Calculated properties

Calculations on the aqueous oxidation of the Ge-H bond of Ge(SiH3)3-H (a cluster model of SiGe) by peracetic acid with HF (3 further explicit waters, etchant at 1 mol/L, its parts already together, one-step oxidation) with LC-ωPBE-D3(BJ)/SMD//B3LYP-D4 (remark: this method missed its lab check; B3LYP-D4 and ωB97M-V disagree, so the saddle may be misplaced; ωB97M-V's barriers for Ge and SiGe are far above those from measured etch rates) yield a largest free energy barrier at 25 °C measured from the reactants or any preceding minimum of 145.3 kJ/mol and a log10 of the Eyring rate constant per bond (s⁻¹) at 25 °C and 1 M preassociated etchant of -12.7. Calculations on the Si–N bond-breaking reaction of Si(NHSiH<sub>3</sub>)(NH<sub>2</sub>)<sub>2</sub>-NH<sub>2</sub> (a cluster representing silicon nitride) with HF and H<sub>3</sub>PO<sub>4</sub> in water (3 more waters included explicitly, 1 mol dm⁻³ etchant with its components already associated, proceeds associatively, not by the lowest path found) with ωB97M-V/SMD//B3LYP-D4 (remark: this method missed its lab check; ωB97M-V's Si-N barriers are far below those from measured etch rates) yield a largest free energy barrier at 25 °C measured from the reactants or any preceding minimum of 71.1 kJ/mol. Calculations on the aqueous cleavage of the Y-O bond of Y(OH)F(H2O)-OY(OH)2(H2O) (a cluster model of Y2O3) by HF with H3O⁺ (3 further explicit waters, etchant at 1 mol/L, its parts already together, an alternative to the lowest path found, a path on which the metal first binds the new group) with ωB97M-V/SMD//B3LYP-D4 (remark: this method missed its lab check; the metal has fewer neighbors than in many solids, so may react far more easily than its film; the metal may hold too few waters; ωB97M-V's barriers on metals are below measured ones; forms with a further bridge, which can be much lower, were left out) yield a largest free energy barrier at 25 °C measured from the reactants or any preceding minimum of 55.8 kJ/mol. Calculations on the aqueous cleavage of the Si-O bond of Si(OH)3-OAs(OH)2 (a cluster model of arsenic-doped oxide) by F⁻ with NH4⁺ (associative mechanism, 3 additional explicit waters, preformed etchant complex at 1 mol/L) with PBE0-D3(BJ)/SMD//B3LYP-D4 (remark: this method missed its lab check) yield a largest free energy barrier at 25 °C measured from the reactants or any preceding minimum of 46.1 kJ/mol and a log10 of the Eyring rate constant per bond (s⁻¹) at 25 °C and 1 M preassociated etchant of 4.7. With ωB97M-V/SMD//B3LYP-D4, we obtain for the aqueous AlF<sub>2</sub>(H<sub>2</sub>O)-OAl(OH)<sub>2</sub>(H<sub>2</sub>O) + HF<sub>2</sub>⁻ reaction (Al–O cleavage, Al<sub>2</sub>O<sub>3</sub> cluster model) (3 additional explicit H₂O, etchant at 1 mol L⁻¹, path starting with binding of the new group at the metal center) (remark: this method missed its lab check; the metal has fewer neighbors than in many solids, so may react far more easily than its film; the metal may hold too few waters; ωB97M-V's barriers on metals are below measured ones; forms with a further bridge, which can be much lower, were left out) a largest free energy barrier at 25 °C measured from the reactants or any preceding minimum of 37.5 kJ/mol and a log10 of the pseudo-first-order Eyring rate constant per bond in s⁻¹ at 25 °C and 1 mol/L etchant of 6.2. Calculations on the aqueous Si(OSiH<sub>3</sub>)<sub>2</sub>(OH)-OH + H<sub>2</sub>PO<sub>4</sub>⁻ reaction (Si–O cleavage, SiO<sub>2</sub> cluster model) (3 additional explicit water molecules, 1 M etchant, associative mechanism) with LC-ωPBE-D3(BJ)/SMD//B3LYP-D4 (remark: this method missed its lab check) yield a largest free energy barrier at 25 °C measured from the reactants or any preceding minimum of 44.1 kJ/mol and a log10 of the pseudo-first-order Eyring rate constant per bond in s⁻¹ at 25 °C and 1 mol/L etchant of 5.1. Calculations on the oxidative attack of H<sub>2</sub>O<sub>2</sub> on the Si–Ge bond of the Si(OH)F<sub>2</sub>–GeH<sub>3</sub> cluster model of SiGe in water (explicit solvation by 3 extra waters, 1 molar etchant, oxidation in more than one elementary step) with r2SCAN-D4/SMD//B3LYP-D4 (remark: this method missed its lab check; ωB97M-V's barriers for Ge and SiGe are far above those from measured etch rates) yield a largest free energy barrier at 25 °C measured from the reactants or any preceding minimum of 28.9 kJ/mol and a log10 of the pseudo-first-order Eyring rate constant per bond in s⁻¹ at 25 °C and 1 mol/L etchant of 7.7. With LC-ωPBE-D3(BJ)/SMD//B3LYP-D4, we obtain for the breaking of the W-O bond in a cluster model of WO<sub>3</sub>, WO<sub>2</sub>(OH)-OWO<sub>2</sub>OH, on reaction with HCl in the aqueous phase (pathway via initial coordination of the entering group to the metal, an alternative to the lowest one located, 3 additional explicit waters, preassembled etchant at 1 mol/L) (remark: this method missed its lab check; the metal has fewer neighbors than in many solids, so may react far more easily than its film; the metal may hold too few waters; ωB97M-V's barriers on metals are below measured ones; forms with a further bridge, which can be much lower, were left out) a largest free energy barrier at 25 °C measured from the reactants or any preceding minimum of 54.2 kJ/mol. With ωB97M-V/SMD//B3LYP-D4, we obtain for HF-mediated Si–N bond cleavage in the Si(NH<sub>2</sub>)<sub>3</sub>-NH<sub>2</sub> cluster model of SiN_x in water (no further explicit waters, etchant at 1 mol/L, an alternative to the lowest path found, associative path) (remark: this method missed its lab check; ωB97M-V's Si-N barriers are far below those from measured etch rates) a largest free energy barrier at 25 °C measured from the reactants or any preceding minimum of 32.4 kJ/mol. With PBE0-D3(BJ)/SMD//B3LYP-D4, we obtain for Ga–O bond cleavage by F⁻ in the gallium silicate cluster model Ga(OH)<sub>2</sub>(H<sub>2</sub>O)-OSi(OH)<sub>3</sub> in aqueous solution (1 M etchant, 3 extra explicit solvent waters, competing path to the lowest found, bond from metal to incoming group forms first) (remark: this method missed its lab check; the metal has fewer neighbors than in many solids, so may react far more easily than its film; the metal may hold too few waters; ωB97M-V's barriers on metals are below measured ones; forms with a further bridge, which can be much lower, were left out) a largest free energy barrier at 25 °C measured from the reactants or any preceding minimum of 54.4 kJ/mol. With LC-ωPBE-D3(BJ)/SMD//B3LYP-D4, we obtain for H<sub>3</sub>PO<sub>4</sub>-mediated Ge–Si bond hydrolysis in Ge(OH)<sub>3</sub>–SiH<sub>3</sub> (SiGe cluster model) in water (direct mechanism with no adduct intermediate, 3 additional explicit waters, etchant concentration 1 mol/L) (remark: this method missed its lab check; ωB97M-V's barriers for Ge and SiGe are far above those from measured etch rates) a largest free energy barrier at 25 °C measured from the reactants or any preceding minimum of 189.8 kJ/mol and a log10 of the pseudo-first-order Eyring rate constant per bond in s⁻¹ at 25 °C and 1 mol/L etchant of -20.5. With DLPNO-CCSD(T)/CBS//B3LYP-D4 plus ωB97M-V/SMD solvation, we obtain for the aqueous cleavage of the Si-H bond of SiH2(OH)-H by OH⁻ (3 further explicit waters, etchant at 1 mol/L, associative path) (remark: this method missed its lab check) a largest free energy barrier at 25 °C measured from the reactants or any preceding minimum of 65.4 kJ/mol and a log10 of the pseudo-first-order Eyring rate constant per bond in s⁻¹ at 25 °C and 1 mol/L etchant of 1.3. Calculations on the aqueous cleavage of the Si-H bond of SiH(SiH3)F-H (a cluster model of silicon) by water (3 further explicit waters, in pure water, associative path) with PBE0-D3(BJ)/SMD//B3LYP-D4 (remark: this method missed its lab check) yield a largest free energy barrier at 25 °C measured from the reactants or any preceding minimum of 60.6 kJ/mol and a decadic logarithm of the Eyring–Polanyi rate per bond in s⁻¹ at 25 °C in neat water of 2.2. Calculations on Si-C bond cleavage in aqueous solution at the corner SiH-CH<sub>2</sub> site of the otherwise H-capped Si<sub>4</sub>(CH<sub>2</sub>)<sub>6</sub> cage (model cluster for SiC) by HF<sub>2</sub>⁻ (direct mechanism with no adduct intermediate, 3 additional explicit waters, etchant concentration 1 mol/L) with PBE0-D3(BJ)/SMD//B3LYP-D4 (remark: this method missed its lab check) yield a largest free energy barrier at 25 °C measured from the reactants or any preceding minimum of 167.7 kJ/mol and a log10 of the pseudo-first-order Eyring rate constant per bond in s⁻¹ at 25 °C and 1 mol/L etchant of -16.6. Calculations on the silicon nitride wet-etch step in which H2O cleaves the Si-N bond of the model cluster Si(NH<sub>2</sub>)<sub>3</sub>-NH<sub>2</sub> in aqueous solution (no further explicit waters, etchant at 1 mol/L, associative path) with r2SCAN-D4/SMD//B3LYP-D4 (remark: this method missed its lab check; ωB97M-V's Si-N barriers are far below those from measured etch rates) yield a largest free energy barrier at 25 °C measured from the reactants or any preceding minimum of 93.2 kJ/mol and a decadic logarithm of the Eyring–Polanyi rate per bond in s⁻¹ at 25 °C in neat water of -3.5. Calculations on the H<sub>3</sub>PO<sub>4</sub>-aided water scission of the Si-O bond in SiH<sub>3</sub>-OH, in the aqueous phase (3 additional explicit water molecules, 1 M etchant, associative mechanism) with LC-ωPBE-D3(BJ)/SMD//B3LYP-D4 (remark: this method missed its lab check) yield a largest free energy barrier at 25 °C measured from the reactants or any preceding minimum of 54.0 kJ/mol and a log10 of the pseudo-first-order Eyring rate constant per bond in s⁻¹ at 25 °C and 1 mol/L etchant of 3.3.